DFT results

* WC-type MoN (P-6m2, no. 187): DFT-LDA near-Fermi-level density of states (DOS, window half-width ≈ 0.2 eV) 0.521 states/eV per atom, mean Fermi velocity ⟨v_F⟩ 6.514 10⁵ m/s
* NiCu3 (Pm-3m, no. 221): HSE06 hybrid DFT near-Fermi-level density of states (DOS, window half-width ≈ 0.2 eV) 0.345 states/eV per atom, mean Fermi velocity ⟨v_F⟩ 7.156 10⁵ m/s
* InGaPSb (P2_1/m, no. 11), on the lattice of InAlPSb: DFT (PBEsol) near-Fermi-level density of states (DOS, window half-width ≈ 0.2 eV) 0.338 states/eV per atom
* β-MoGe2 (I4/mmm), +1.5% shear strain between [001] and [100]: HSE12 near-Fermi-level density of states (DOS, window half-width ≈ 0.2 eV) 0.053 states/eV per atom, energy relative to the unstrained structure 1.926 meV atom⁻¹, shear stress component 2.794 GPa
* Mn3Si (P6_3/mmc, no. 194), on the lattice of Mn3Ge: HSE06 hybrid DFT near-Fermi-level density of states (DOS, window half-width ≈ 0.2 eV) 0.509 states/eV per atom, spin polarization ratio near the Fermi energy -57.19 %, maximum atom-resolved spin moment 4.250 μ_B; vs experimental value: unstrained Mn3Si (Heusler type, Fm-3m): ordered moment = 0.2 μB (for Mn, Mn II site, approximate)
* Pb4CGe3 (P-4m2, no. 115): r²SCAN+rVV10+SOC near-Fermi-level density of states (DOS, window half-width ≈ 0.2 eV) 0.175 states/eV per atom
* MoPAs (Cmc21): LAK near-Fermi-level density of states (DOS, window half-width ≈ 0.2 eV) 0.152 states/eV per atom
* TiNbNi (Fmmm, no. 69): r2SCAN meta-GGA near-Fermi-level density of states (DOS, window half-width ≈ 0.2 eV) 0.928 states/eV per atom, isotropically averaged Drude plasma energy 3.130 eV, direction-averaged resistivity scaling figure of merit (ρ_0λ) 13.73 10⁻¹⁶ Ω m²
* Sn3Si4C3 (R3m, no. 160), +3% biaxial strain in the (0001) plane, other dimensions held: r²SCAN+SOC (remark: doubtful) near-Fermi-level density of states (DOS, window half-width ≈ 0.2 eV) 0.094 states/eV per atom, energy relative to the unstrained structure 19.04 meV atom⁻¹
* Fe3Co4Ga (P4/mmm): optB86b-vdW+SOC near-Fermi-level density of states (DOS, window half-width ≈ 0.2 eV) 0.568 states/eV per atom, maximum atom-resolved spin moment 2.767 μ_B, highest atom-resolved orbital moment m_L in absolute value 0.063 μ_B
* LuCo4Ga (F-43m, no. 216): PBEsol+SOC near-Fermi-level density of states (DOS, window half-width ≈ 0.2 eV) 1.396 states/eV per atom, maximum atom-resolved spin moment 1.222 μ_B, highest atom-resolved orbital moment m_L in absolute value 0.090 μ_B
* NiCuSb2 (P-3m1, no. 164), +2% biaxial strain in the (11-20) plane, other dimensions held: r2SCAN meta-GGA near-Fermi-level density of states (DOS, window half-width ≈ 0.2 eV) 0.365 states/eV per atom, mean Fermi velocity ⟨v_F⟩ 7.524 10⁵ m/s, energy relative to the unstrained structure 9.741 meV atom⁻¹, average in-plane stress (tensile positive) 4.037 GPa
* Sr2Ca (I4/mmm, no. 139): HISS (remark: doubtful: the average over energy may be far from the value at the Fermi level itself, and can even change the other way) near-Fermi-level density of states (DOS, window half-width ≈ 0.2 eV) 0.954 states/eV per atom
* YAu5As (P4/mmm): DFT-LDA near-Fermi-level density of states (DOS, window half-width ≈ 0.2 eV) 0.425 states/eV per atom
* TaNiTi2 (P4/mmm): rev-vdW-DF2 near-Fermi-level density of states (DOS, window half-width ≈ 0.2 eV) 0.914 states/eV per atom, mean Fermi velocity ⟨v_F⟩ 2.833 10⁵ m/s
* Y2SiAlC (P4/mmm, no. 123), on the lattice of Y2GaAlC: TPSS near-Fermi-level density of states (DOS, window half-width ≈ 0.2 eV) 0.499 states/eV per atom
* ScZrV2Sb2 (I4mm, no. 107): DFT (PBEsol) near-Fermi-level density of states (DOS, window half-width ≈ 0.2 eV) 0.540 states/eV per atom, Hill shear modulus 56.93 GPa, E_Hill 148.4 GPa, elastic tensor component C11 167.1 GPa, elastic tensor component C12 98.73 GPa, elastic tensor component C13 97.36 GPa
* TaGe (I4_1md, no. 109), on the lattice of TaP: DFT (PBEsol) near-Fermi-level density of states (DOS, window half-width ≈ 0.2 eV) 0.779 states/eV per atom, mean Fermi velocity ⟨v_F⟩ 2.590 10⁵ m/s
* Ti2ZnN MAX phase, +2.4% uniaxial strain along [1-100], other dimensions held: r²SCAN+rVV10 near-Fermi-level density of states (DOS, window half-width ≈ 0.2 eV) 0.460 states/eV per atom, energy relative to the unstrained structure 6.969 meV atom⁻¹, axial stress under uniaxial loading (tensile positive) 7.308 GPa
* NbNiCuAl (F-43m, no. 216): mBEEF near-Fermi-level density of states (DOS, window half-width ≈ 0.2 eV) 0.511 states/eV per atom, mean Fermi velocity ⟨v_F⟩ 4.015 10⁵ m/s
* VRe (Pm-3m, no. 221): mBEEF near-Fermi-level density of states (DOS, window half-width ≈ 0.2 eV) 0.455 states/eV per atom, mean Fermi velocity ⟨v_F⟩ 5.216 10⁵ m/s
* NbTaS3Te (P3m1, no. 156): optB88-vdW near-Fermi-level density of states (DOS, window half-width ≈ 0.2 eV) 0.986 states/eV per atom
* B1 TiC, +0.75% uniaxial strain along [001]: r²SCAN+rVV10 near-Fermi-level density of states (DOS, window half-width ≈ 0.2 eV) 0.128 states/eV per atom, isotropically averaged Drude plasma energy 3.825 eV, intraband plasma frequency ω_p (E ∥ ab) 3.820 eV, ħω_p,c 3.835 eV, direction-averaged resistivity scaling figure of merit (ρ_0λ) 23.26 10⁻¹⁶ Ω m², resistivity–mean free path product in the basal plane 23.28 10⁻¹⁶ Ω m²
* Sc3SnO (Pm-3m, no. 221): vdW-DF3-opt2 near-Fermi-level density of states (DOS, window half-width ≈ 0.2 eV) 0.972 states/eV per atom, Hill shear modulus 35.88 GPa, E_Hill 96.81 GPa, elastic tensor component C11 141.6 GPa, elastic tensor component C12 89.37 GPa, elastic tensor component C44 44.39 GPa
* PtGe2 (Pnnm, no. 58), +3.6% uniaxial strain along [001], other dimensions held: r2SCAN meta-GGA near-Fermi-level density of states (DOS, window half-width ≈ 0.2 eV) 0.412 states/eV per atom, energy relative to the unstrained structure 7.060 meV atom⁻¹, axial stress under uniaxial loading (tensile positive) 3.246 GPa
* V2B3 (Cmcm, no. 63), -1% biaxial strain in the (001) plane: r2SCAN meta-GGA near-Fermi-level density of states (DOS, window half-width ≈ 0.2 eV) 0.370 states/eV per atom, energy relative to the unstrained structure 3.637 meV atom⁻¹, average in-plane stress (tensile positive) -7.286 GPa
* Mo3RhPt2 (P4/mmm, no. 123): WC near-Fermi-level density of states (DOS, window half-width ≈ 0.2 eV) 0.751 states/eV per atom
* Ca2RuIrGaSi (Pmm2), +4.5% shear strain between [010] and [100]: rev-vdW-DF2 near-Fermi-level density of states (DOS, window half-width ≈ 0.2 eV) 0.338 states/eV per atom, energy relative to the unstrained structure 9.287 meV atom⁻¹, shear stress component 3.187 GPa
* Zr2AuAg (P4/mmm, no. 123): DFT-LDA near-Fermi-level density of states (DOS, window half-width ≈ 0.2 eV) 1.006 states/eV per atom, mean Fermi velocity ⟨v_F⟩ 4.829 10⁵ m/s
* Ru3Ir (Pmm2), on the lattice of Ru3Ni: r²SCAN+rVV10 near-Fermi-level density of states (DOS, window half-width ≈ 0.2 eV) 0.689 states/eV per atom, mean Fermi velocity ⟨v_F⟩ 6.644 10⁵ m/s, isotropically averaged Drude plasma energy 8.820 eV, direction-averaged resistivity scaling figure of merit (ρ_0λ) 4.809 10⁻¹⁶ Ω m²
* IrPdSi2 (Pmn2_1, no. 31): DFT-LDA near-Fermi-level density of states (DOS, window half-width ≈ 0.2 eV) 0.182 states/eV per atom
* Ti2PtAl3 (Cmmm): LDA (VWN) near-Fermi-level density of states (DOS, window half-width ≈ 0.2 eV) 0.687 states/eV per atom